{"compound": "trigonal MnHfSb2", "space_group": "P-3m1", "system": "(10-10) face, slab thickness = 6.9 Å", "method": "GGA-PBEsol", "mean distance to the closest neighbouring atom [Å]": 2.723, "extent of the slab's atomic coordinates along the surface normal [Å]": 5.972, "shortest nearest-neighbor distance [Å]": 2.673}
{"compound": "orthorhombic CuSbSe", "space_group": "Pnma", "system": "(010) face, slab thickness = 6.1 Å", "method": "r²SCAN", "surface formation energy [J m⁻²]": 0.4}
{"compound": "CuMoO4-III", "system": "Co on the Cu site, 1/4 substitution", "method": "GAM", "remark": "not the ground state; doubtful: the moment doesn't fit the electron count, so bands are partly filled on this k-mesh", "total magnetic moment per cell [Bohr magnetons]": 5.03, "highest spin magnetic moment among all atomic sites [Bohr magnetons]": 2.710}
{"compound": "rhombohedral SrReF6", "space_group": "R-3", "method": "DD-PBE0", "computed max. energy gap near E_F [eV]": 7.776, "computed E_gap (HOMO-LUMO) [eV]": 7.776, "highest spin magnetic moment among all atomic sites [Bohr magnetons]": 2.880}
{"compound": "hexagonal Mg3ZnAl3Ge2", "space_group": "P-62m", "system": "(10-10) face, slab thickness = 17.5 Å", "method": "LDA", "remark": "doubtful: it includes the strain energy of another functional's geometry", "surface formation energy [J m⁻²]": 1.0}
{"compound": "Hf4FeIr3", "space_group": "I4/mmm", "method": "PBEsol+DMFT", "largest local d moment surviving at long times in the paramagnet [Bohr magnetons]": 1.514, "largest instantaneous d-electron local moment [Bohr magnetons]": 2.089}
{"compound": "Zn2Si3O8", "space_group": "C2/m", "system": "neutral Zn vacancy, 26-atom cell, from the pure elements", "method": "r²SCAN", "remark": "doubtful: it includes the strain energy of another functional's geometry", "E_form [eV]": 5.3}
{"compound": "orthorhombic Al2AsSb", "space_group": "Pmm2", "system": "neutral Al on the As site (site 2 of 2), 48-atom supercell, referenced to the pure elements", "method": "LDA", "remark": "doubtful: it includes the strain energy of another functional's geometry", "E_form [eV]": 3.1}
{"compound": "hexagonal RbTe", "space_group": "P-62m", "system": "neutral Rb self-interstitial, 36 atoms/cell", "method": "r²SCAN", "total magnetic moment per cell [Bohr magnetons]": 1, "highest spin magnetic moment among all atomic sites [Bohr magnetons]": 0.057}
{"compound": "hexagonal Au2Sb", "space_group": "P6_3/mmc", "system": "(11-20) face, slab thickness = 6.2 Å", "method": "HSE", "electronic density of states near the Fermi level (within about 0.2 eV) [states/eV per atom]": 0.411}
{"compound": "orthorhombic V5Mn6Ge", "space_group": "Cmmm", "system": "(010) face, slab thickness = 12.0 Å", "method": "r2SCAN+rVV10", "remark": "doubtful", "magnetization M [Bohr magnetons per atom]": 0.5}
{"compound": "rhombohedral Cd3Hg2STe4", "space_group": "R3m", "system": "(11-20) face, slab thickness = 6.8 Å", "method": "LDA", "CBM depth below vacuum [eV]": 4.2}
{"compound": "cubic Al3GaSb4", "space_group": "P-43m", "method": "r²SCAN", "bulk elastic modulus [GPa]": 55}
{"compound": "orthorhombic MnSe", "space_group": "Pmm2", "system": "Cr on the Mn site (7-fold site), 1/12 substitution", "method": "SevenNet-0 (machine-learned potential)", "remark": "doubtful: the cells may differ in a second way, such as a distortion that only some of them made, so their differences needn't come from the stated change", "substitutional energy [eV]": -0.6}
{"compound": "Mg2Pd3Sb", "space_group": "P-3m1", "system": "(10-10) surface, 3.9 Å film", "method": "r²SCAN", "computed band gap [eV]": 0.0}
{"compound": "monoclinic Ba2Sr2HfSnS8", "space_group": "Pm", "method": "WC", "remark": "doubtful: it includes the strain energy of another functional's geometry", "ΔE_mix vs. P21/m BaSrSnS4 and P21/m BaSrHfS4 [meV per atom]": 0.391}
{"compound": "tetragonal Hg2STe", "space_group": "I-42d", "system": "(110) face, slab thickness = 4.4 Å", "method": "PBEsol+D3(BJ)", "CBM depth below vacuum [eV]": 3.8}
{"compound": "Sc4FeBi", "space_group": "C2/c", "system": "(010) surface, 12.4 Å film", "method": "TASK", "work function φ [eV]": 2.5}
{"compound": "Co5PtAl8", "space_group": "P2/m", "method": "PET-OMat-S (machine-learned potential)", "modulus of rigidity (Hill average) [GPa]": 82.52, "isotropic Young's modulus in the Voigt–Reuss–Hill (VRH) scheme [GPa]": 208.0, "maximum zone-centre vibrational frequency of the computational cell [cm⁻¹]": 387.1, "ν_VRH": 0.260, "polycrystalline longitudinal sound velocity [km/s]": 6.386, "polycrystalline transverse sound velocity [km/s]": 3.636}
{"compound": "monoclinic BaIn2O4", "space_group": "P2_1/m", "method": "G0W0+BSE", "reflectance at 589 nm [%]": 11.54, "refractive index n (λ = 589 nm)": 2.029}
{"compound": "monoclinic Ca2Pt6Pd2P", "space_group": "Cm", "system": "Ag on the Pt site (8-fold site), 1/18 substitution", "method": "GGA-PBEsol", "electronic density of states near the Fermi level (within about 0.4 eV) [states/eV per atom]": 0.486}
{"compound": "CsClF6", "space_group": "R-3", "system": "(11-20) surface, 3.9 Å film", "method": "GGA-PBEsol", "surface formation energy [J m⁻²]": 0.1}
{"compound": "monoclinic In5Ga3As3Sb5", "space_group": "Cm", "method": "HSE", "computed E_gap (HOMO-LUMO) [eV]": 0.018}
{"compound": "rhombohedral Cd3Zn4Se7", "space_group": "R3", "system": "Cu on the Cd site, 1/6 substitution", "method": "r²SCAN", "remark": "doubtful: the moment doesn't fit the electron count, so bands are partly filled on this k-mesh", "computed max. energy gap near E_F [eV]": 1.173, "computed E_gap (HOMO-LUMO) [eV]": 0.000}